Calculated properties

orthorhombic SnAg₂Se₂S [Cmc2₁, #36]; r2SCAN+rVV10; electron DOS mass: 0.08 m_0; density of states effective mass of holes mdh: 2.05 m_0; minimum CB to CB+1 separation ΔE_min around the CBM: 1.12 eV; minimum directional electron effective mass: 0.06 m_0; electron effective mass in the heaviest direction: 0.12 m_0; abs(Ec↑ − Ec↓): 0.00 eV
trigonal Sn₂Sb₂Te₄S [P-3m1, #164]; r2SCAN+rVV10; electron DOS mass: 0.19 m_0; density of states effective mass of holes mdh: 0.09 m_0; minimum CB to CB+1 separation ΔE_min around the CBM: 0.21 eV; minimum directional electron effective mass: 0.15 m_0; electron effective mass in the heaviest direction: 0.25 m_0; abs(Ec↑ − Ec↓): 0.00 eV
Mg2CdO3 [Immm]; r2SCAN+rVV10; electron DOS mass: 0.30 m_0; density of states effective mass of holes mdh: 3.84 m_0; minimum directional electron effective mass: 0.29 m_0; electron effective mass in the heaviest direction: 0.32 m_0; abs(Ec↑ − Ec↓): 0.00 eV; minimum energy spacing between the highest and second-highest valence bands near the band edge: 0.57 eV
cubic barium fluorotitanate [Fm-3m, #225]; r2SCAN+U+rVV10, without spin-orbit coupling, at 300 K; electron DOS mass: 20.44 m_0; density of states effective mass of holes mdh: 36.78 m_0
rhombohedral Pb₃CaTe₄ [R-3m, #166]; r2SCAN+rVV10, without spin-orbit coupling, at 300 K; electron DOS mass: 0.30 m_0; density of states effective mass of holes mdh: 0.22 m_0
tetragonal BeAs₂ [I4₁22, #98]; r2SCAN, without spin-orbit coupling, at 300 K; electron DOS mass: 2.46 m_0; density of states effective mass of holes mdh: 0.59 m_0
cubic antiperovskite Ca₃PN; r2SCAN+rVV10; electron DOS mass: 0.66 m_0; density of states effective mass of holes mdh: 0.83 m_0; minimum CB to CB+1 separation ΔE_min around the CBM: 0.00 eV; minimum directional electron effective mass: 0.39 m_0; electron effective mass in the heaviest direction: 0.39 m_0; abs(Ec↑ − Ec↓): 0.00 eV
AgMg2InS4 [Pmn21]; r2SCAN+rVV10; electron DOS mass: 0.25 m_0; density of states effective mass of holes mdh: 2.51 m_0; minimum CB to CB+1 separation ΔE_min around the CBM: 0.92 eV; minimum directional electron effective mass: 0.24 m_0; electron effective mass in the heaviest direction: 0.27 m_0; abs(Ec↑ − Ec↓): 0.00 eV
monoclinic AlInTe₃ [Cc, #9]; a calculation of effective masses (r2SCAN on HSE06's structure, without spin-orbit coupling); electron DOS mass: 0.48 m_0; density of states effective mass of holes mdh: 4.50 m_0; avg. mh*: 1.16 m_0; minimum CB to CB+1 separation ΔE_min around the CBM: 0.41 eV; minimum directional electron effective mass: 0.20 m_0; electron effective mass in the heaviest direction: 0.45 m_0
PbSn3O8 [P3221]; r²SCAN; electron DOS mass: 0.34 m_0; density of states effective mass of holes mdh: 7.56 m_0; minimum CB to CB+1 separation ΔE_min around the CBM: 1.19 eV; minimum directional electron effective mass: 0.31 m_0; electron effective mass in the heaviest direction: 0.38 m_0; abs(Ec↑ − Ec↓): 0.00 eV
monoclinic TiBa₂OF₆ [Cc, #9]; r2SCAN+U+rVV10, without spin-orbit coupling, at 300 K; electron DOS mass: 13.59 m_0; density of states effective mass of holes mdh: 11.66 m_0
rhombohedral Sn₃Bi₂Te₆ [R-3m, #166]; r2SCAN+rVV10; electron DOS mass: 0.65 m_0; density of states effective mass of holes mdh: 0.33 m_0; minimum CB to CB+1 separation ΔE_min around the CBM: 0.07 eV; minimum directional electron effective mass: 0.19 m_0; electron effective mass in the heaviest direction: 0.75 m_0; abs(Ec↑ − Ec↓): 0.00 eV
monoclinic NbMg₂N₃ [C2/c, #15]; a calculation of effective masses (r2SCAN on HSE06's structure, without spin-orbit coupling); electron DOS mass: 1.18 m_0; density of states effective mass of holes mdh: 0.78 m_0; avg. mh*: 0.73 m_0; minimum CB to CB+1 separation ΔE_min around the CBM: 1.22 eV; minimum directional electron effective mass: 0.38 m_0; electron effective mass in the heaviest direction: 1.20 m_0
orthorhombic MoYB₄ [Pbam, #55]; r2SCAN+rVV10; electron DOS mass: 1.65 m_0; density of states effective mass of holes mdh: 1.45 m_0; minimum CB to CB+1 separation ΔE_min around the CBM: 0.05 eV; minimum directional electron effective mass: 0.45 m_0; electron effective mass in the heaviest direction: 0.85 m_0; abs(Ec↑ − Ec↓): 0.00 eV
tetragonal barium triselenide [P-42₁m, #113]; a calculation of effective masses (r2SCAN on HSE06's structure, without spin-orbit coupling); electron DOS mass: 0.85 m_0; density of states effective mass of holes mdh: 3.36 m_0; avg. mh*: 2.09 m_0; minimum CB to CB+1 separation ΔE_min around the CBM: 0.04 eV; minimum directional electron effective mass: 0.49 m_0; electron effective mass in the heaviest direction: 0.85 m_0
Mg2Sn2As3P [C2]; r²SCAN; electron DOS mass: 0.11 m_0; density of states effective mass of holes mdh: 0.70 m_0; minimum CB to CB+1 separation ΔE_min around the CBM: 0.59 eV; minimum directional electron effective mass: 0.11 m_0; electron effective mass in the heaviest direction: 0.13 m_0; abs(Ec↑ − Ec↓): 0.00 eV
h-yttrium indate; r2SCAN+rVV10; electron DOS mass: 0.40 m_0; density of states effective mass of holes mdh: 7.55 m_0; minimum CB to CB+1 separation ΔE_min around the CBM: 0.88 eV; minimum directional electron effective mass: 0.40 m_0; electron effective mass in the heaviest direction: 0.43 m_0; abs(Ec↑ − Ec↓): 0.00 eV
orthorhombic InLa₃Te₆ [Cmc2₁, #36]; r2SCAN+rVV10; electron DOS mass: 1.17 m_0; density of states effective mass of holes mdh: 1.00 m_0; minimum CB to CB+1 separation ΔE_min around the CBM: 0.08 eV; minimum directional electron effective mass: 0.40 m_0; electron effective mass in the heaviest direction: 1.19 m_0; abs(Ec↑ − Ec↓): 0.00 eV
orthorhombic dicalcium germanide; r2SCAN, without spin-orbit coupling, at 300 K; electron DOS mass: 0.40 m_0; density of states effective mass of holes mdh: 0.84 m_0